Simulation summary

v2-sregTM gives hexagonal AmLaI6 in P-6, #174 (1/1 superlattice) a largest atomic spin magnetic moment of 6.260 Bohr magnetons.

TASK predicts that chalcopyrite copper aluminum selenide in I-42d, #122 has an average electron effective mass of 0.19 m_0.

DFT-HSE06 gives tetragonal Al2MgSe2S2 in P-4, #81 (2/2 superlattice) a formation enthalpy of -1.23 eV per atom.

HSE06+D3 gives monoclinic AuAgP2O4 in Pm, #6 (2/2 superlattice) a mean atomic volume of 15.6 Å³/atom.